First-principles data

- breakup of surface-bound CHC into adsorbed CH and a C adatom on the (110) face of molybdenum already carrying 6.2 oxygen atoms per square nanometer, 1.12 nm² cell: rev-vdW-DF2 (remark: this method missed its lab check on clean surfaces' barriers) activation barrier from the adsorbed reactant 1.33 eV, energy of the transition state less that on the clean surface, both relative to the gas 0.71 eV
- TiC [Fm-3m, No. 225], vacancy-mediated migration of W, on Ti's site, paired with a vacancy of Ti: optB86b-vdW on r2SCAN geometries (remark: the same calculation in r2SCAN missed its lab check; a lower, disordered structure isn't counted; a lower path may be missing) activation energy of diffusion at a fixed vacancy concentration 5.38 eV
- amorphous SiO2 with 4.1×10¹⁴ OH/cm², reaction O-[C3H9Si]* + Ru(EtCp)2 → O-Ru(EtCp)* + [C3H9Si]EtCp (Ru(EtCp)2 = bis(ethylcyclopentadienyl)ruthenium) at a full inhibitor layer of (diethylamino)trimethylsilane (bound by SiMe3(NEt2) + H* → SiC3H9* + C4H11N; 2.8 per nm²), less one molecule per cell,, 1.45 nm² cell, gas at 10 Pa: transition-state theory on rev-vdW-DF2//r2SCAN+rVV10 (remark: not checked against measurements; a higher saddle may lie on the way; from a constrained structure, not a true saddle; one patch of a glass that a learned potential made; the slab has a lower form; with estimated vibrations) log10 of the net rate per site in s⁻¹, ignoring competing reactions (150 °C) -43.0, log10 of the net rate per site in s⁻¹, ignoring competing reactions (250 °C) -35.4, log10 of the net rate per site in s⁻¹, ignoring competing reactions (350 °C) -30.2
- Cl/Ge(110), reaction GeH4(g) + Cl* → GeH3* + HCl(g) (exchange with a surface group; the two bonds swap partners) at a surface Ge atom, 1.36 nm² cell: RPBE//r2SCAN+rVV10 (remark: not checked against measurements; a state may be no true minimum; includes the strain of a crowded layer) reaction energy (from the separated reactants to the adsorbed products, before desorption) 3.01 eV
- CuAu-type InGaAs2, As on the Ga site, an ordered alloy, in its lowest form at each charge: HSE06 hybrid DFT (remark: a charge isn't stable at this strain; not checked against measurements) transition level above the valence band top at a hydrostatic volume change of +1.5% (+1/0) 0.542 eV, transition level above the valence band top at +2% biaxial strain in the (001) plane (+1/0) 0.537 eV
- F-43m InAs host with silicon incorporated at 3.12% of the indium lattice positions (5.6×10²⁰ cm⁻³), periodic array of neutral dopants, at the undoped r2SCAN+rVV10 lattice, no spin-orbit coupling: TASK on r2SCAN geometries (remark: not checked against measurements) Fermi level above the conduction band edge (undoped host with as many electrons in rigid bands) 1.256 eV, density of states at the Fermi level (undoped host with as many electrons in rigid bands) 3.1e+21 per eV per cm³
- amorphous InGaZnO4 of low density (4.75 g/cm³), O atom (bonded to 1 In, 1 Ga and 1 Zn; 2.82 Å from the defect) at an O vacancy holding one H (charge +1; as H on metal; the missing O was bonded to 2 In, 1 Ga and 1 Zn; nearest metals Ga at 2.0 Å, In at 2.0 Å, In at 2.5 Å, Zn at 2.8 Å and Zn at 3.5 Å): HSE06 on r2SCAN geometries (remark: such values missed their lab check; a learned potential made the glass) quadrupole coupling C_Q of ¹⁷O 5.70 MHz
- tetragonal (P42/nmc) ZrO2 with La on 6.25% of the cation sites, Ti on 3.12% of the cation sites and compensating vacancies on 1.56% of the O sites, stress-free, one quasi-random Zr29La2TiO63 cell: DFT-LDA (remark: not checked against measurements) mean optical permittivity 5.55
- c-In2O3, substitutional Ca on the In site, on the 24d site with 6 O neighbours at a mean 2.19 Å: r2SCAN meta-GGA (remark: this charge state isn't settled) distance from the Ca atom to its nearest neighbour, O (charge +1) 2.25 Å, displacement of the Ca atom from the lattice site (charge +1) 0.20 Å
- anti-NiAs-type RhB, (10-10) top surface, current along [-12-10], single crystal with fully diffuse surfaces: r2SCAN + a Boltzmann size-effect model (remark: not checked against measurements; its bulk resistivity comes from a calculation that missed its lab check) thin-film resistivity at 295 K (5 nm thick) 24.5 μΩ cm, thin-film resistivity at 295 K (10 nm thick) 17.8 μΩ cm, thin-film resistivity at 295 K (20 nm thick) 13.6 μΩ cm
- gas-phase reaction SnCl3(NHEt) → SnHCl3 + HN=CHMe: transition-state theory on r2SCAN-D4//PBE0-D3(BJ) (remark: not checked against measurements) log10 of the high-pressure rate constant in s⁻¹ (200 °C) -9.7, log10 of the high-pressure rate constant in s⁻¹ (300 °C) -5.7, log10 of the high-pressure rate constant in s⁻¹ (400 °C) -2.8
- diffusion of the Co self-interstitial along the coincidence interface of B20 CoSi(001) with N-terminated TiN(111), matched at 6:15 surface cells, rotated by 0°, TiN strained by 1.5% and -2.4%: DFT (PBEsol) (remark: the same calculation in r2SCAN missed its lab check; an idealized interface; not relaxed in its magnetic state; the interface was relaxed in a higher electronic state) segregation energy from the same defect in bulk CoSi (negative if bound) -4.99 eV
- NH2 on CH/Ru(0001) at a precoverage of 9.8 CH/nm², 1.02 nm² cell: optB88-vdW//rev-vdW-DF2 (remark: the same calculation in rev-vdW-DF2 missed its lab check on clean surfaces) formation energy (against NH3(g) and H2(g)) -0.64 eV, change in adsorption energy from the clean surface (positive if weaker) 0.09 eV
- an adlayer of MeCp on Ir(111), 1.03 nm² cell: optB88-vdW//rev-vdW-DF2 (remark: not checked against measurements) mean formation energy per adsorbate (1.0 per nm², against CH4(g) and H2(g)) 4.22 eV, mean formation energy per adsorbate (1.9 per nm², against CH4(g) and H2(g)) 4.36 eV, mean formation energy per adsorbate (2.9 per nm², against CH4(g) and H2(g)) 4.70 eV
- HF(ads) on β-Si3N4(10-10), surface termination 4.5 NH2/nm² + 4.5 NH/nm², coverage 0.76 per nm², intact: RPA+rSE@PBEsol//r2SCAN+rVV10 (remark: not checked against measurements) adsorption energy (negative if bound) -0.77 eV
- electron-induced heterolysis YBr2(NH2) → YBr2⁺ + NH2⁻ in the gas phase: r2SCAN-D4//ωB97X-D3(BJ) (remark: not checked against measurements) thermochemical threshold energy at 0 K 10.16 eV
- amorphous TiO2 with 4.1×10¹⁴ OH/cm², reaction O-H* + MoCl5 → O-MoCl4* + HCl, 1.46 nm² cell: HSE06-D3(BJ)//r2SCAN+rVV10 (remark: r2SCAN+rVV10 missed its lab check on barriers; one patch of a glass that a learned potential made) transition-state energy (relative to the separated reactants) -1.12 eV
- monoclinic HfO2, substitutional Cu on the Hf site, in its lowest form at each charge: HSE06 hybrid DFT (remark: the spin is unsure; the supercell may bias an open shell's anisotropy; not checked against measurements) lowest principal value of the elastic dipole (positive if it expands the crystal) (charge -1, Fermi level at the valence band top) -9.6 eV, middle principal value of the elastic dipole (positive if it expands the crystal) (charge -1, Fermi level at the valence band top) -3.5 eV, highest principal value of the elastic dipole (positive if it expands the crystal) (charge -1, Fermi level at the valence band top) 1.8 eV
- aqueous oxidation of the Si-Si bond of SiH2-SiH2 in the ring SiH2(SiH2)3 (a cluster model of amorphous silicon) by HO2⁻, 3 further explicit waters, etchant at 1 mol/L, an alternative to the lowest path found, multistep oxidation: ωB97M-V/C-PCM//B3LYP-D4 (remark: this method missed its lab check) Gibbs energy barrier at 25 °C (largest rise from the reactants or any minimum reached first) 47.6 kJ/mol
- NH3(ads) on Si-terminated MoSi2(112), tetragonal phase: RPBE//rev-vdW-DF2 (remark: the same calculation in rev-vdW-DF2 missed its lab check on binding energies) harmonic free energy of adsorption at 10 Pa (200 °C) 0.56 eV, harmonic free energy of adsorption at 10 Pa (300 °C) 0.78 eV, harmonic free energy of adsorption at 10 Pa (400 °C) 0.99 eV
- the first intermediate in the aqueous cleavage of the Si-Si bond of Si(OSiH3)(SiH3)2-SiH3 (a cluster model of silicon under its native oxide) by OH⁻, 3 further explicit waters, etchant at 1 mol/L, associative path; at this point: adduct: ωB97M-V/SMD//B3LYP-D4 Si-Si Wiberg bond order (bond to the leaving group) 0.95, intrinsic atomic orbital charge on the central Si 0.57 e, intrinsic atomic orbital charge on the leaving Si 0.36 e
- Ni2Si [Pnma, No. 62], (001) slab, outer planes as cut: Ni/Ni/Si/Ni at depths of 0.0/0.9/1.2/1.9 Å, axes: 5.0 × 3.7 × 7.0 Å: rev-vdW-DF2 (remark: not checked against measurements) work function 4.6 eV; vs measured: Ni2Si (Pnma): work function = 4.94 eV
- otherwise H-terminated Si(110), reaction C2H2(g) → C2H2* (addition to dangling bonds; one C atom bonds to each site) at two top atoms that surface each other across a trough (bare Ge and bare Ge), 1.25 nm² cell: transition-state theory on rev-vdW-DF2//r2SCAN+rVV10 (remark: r2SCAN+rVV10 missed its lab check on barriers; a lower path may exist) log10 of the rate of crossing the barrier in s⁻¹ (from the gas at 1 Torr, per free site, 400 °C) 4.4, log10 of the rate of crossing the barrier in s⁻¹ (from the gas at 1 Torr, per free site, 600 °C) 4.4, log10 of the rate of crossing the barrier in s⁻¹ (from the gas at 1 Torr, per free site, 800 °C) 4.4, log10 of the rate of crossing the barrier in s⁻¹ (from the gas at 1 Torr, per free site, 1000 °C) 4.5
- amorphous phase of In-Ga-Zn-O with 2:1:2 cation stoichiometry, O atom (bonded to 4 In; 2.47 Å from the defect) at an O vacancy (charge +2; the missing O was bonded to 3 In; nearest metals In at 2.5 Å, In at 2.5 Å, In at 2.5 Å, In at 3.3 Å and Zn at 3.4 Å): r2SCAN meta-GGA (remark: such values missed their lab check; a learned potential made the glass; includes a lasting rearrangement of the glass) quadrupole coupling C_Q of ¹⁷O 2.79 MHz, field-gradient asymmetry η 0.88